First-principles data

| compound | space group | functional | remark | result |
|---|---|---|---|---|
| YCoRuGa$_{2}$ | I$\bar{4}$m2 | r2SCAN | - | hyperbolic window width 0.00 eV; mean interband ε″ (800–2500 nm) 37 |
| Mn$_{6}$CoNi | P4/mmm | r2SCAN+SOC | - | Co orbital magnetic moment (spin quantization axis along [110]) 0.045 μB; Ni orbital magnetic moment (spin quantization axis along [110]) 0.024 μB; Co orbital magnetic moment (spin quantization axis along [1 $\bar{1}$ 0]) 0.039 μB; Ni orbital magnetic moment (spin quantization axis along [1 $\bar{1}$ 0]) 0.011 μB |
| YNbO$_{2}$(SeO$_{3}$)$_{2}$ | Cmce | r2SCAN | - | energy separation between the two highest valence bands 0.00 eV |
| C$_{9}$H$_{14}$O$_{4}$S | P$\bar{1}$ | r2SCAN+rVV10 | - | conduction-band effective mass 12.00 m_e |
| BaSr$_{15}$ | P4/mmm | r2SCAN | - | average Bader volume of Ba 51.8 Å3; average Bader volume of Sr 58.3 Å3 |
| HfCo4Al8 | I4/mmm | r2SCAN | - | computed E$_{gap}$ 0.0 eV |
| IrAl4Ge | I41/amd | r2SCAN | - | C11 159 GPa; C12 84.8 GPa; C13 79.2 GPa; C33 190 GPa; C44 67.1 GPa; C66 73.1 GPa |
| Ti2CoCu | P4/mmm | r2SCAN | - | reflectivity for light of wavelength 450 nm 47 %; reflectivity for light of wavelength 550 nm 42 %; reflectivity for light of wavelength 633 nm 42 %; reflectivity for light of wavelength 650 nm 42 % |
| Rb$_{2}$Nd$_{2}$HfS$_{6}$ | C2/m | r2SCAN+rVV10 shifted to the HSE06 gap | 4f levels left out | photon energy hν at the 1 per micron onset of direct absorption 3.49 eV; computed absorption threshold measured from the band-gap energy 0.52 eV; photon energy hν at the 10 per micron onset of direct absorption 3.65 eV; absorption coefficient at 589 nm from direct transitions 0.00 per μm; limiting efficiency of a 0.5-micrometre-thick solar cell based on the direct absorption spectrum 1.3 % |
| PdGa$_{2}$I$_{6}$Br$_{2}$ | C2/m | r2SCAN+rVV10 | - | formation energy -0.6 eV per atom |
| HfVCo | Imma | r2SCAN | - | DOS at the Fermi level 0.71 per eV per atom |
| TiVCoAl | F$\bar{4}$3m | HSE06 | - | computed E$_{gap}$ 0.7 eV |